in-plane C diffusion in the Σ5 (310)/[001] symmetric tilt GB of BCC Mo | RPBE (remark: the same calculation in r2SCAN missed its lab check) | segregation energy from the Mo lattice interior, most stable bulk site as reference (negative = stable segregation): -2.08 eV